First-principles data

Within DFT-r2SCAN, Ba2Fe3IrAs4 (C222) is found to have a ΔEf of -0.65 eV atom⁻¹.

Within r2SCAN+rVV10, Zr2O3(CO3) (P21/c, No. 14) is found to have a ΔEf of -2.85 eV atom⁻¹.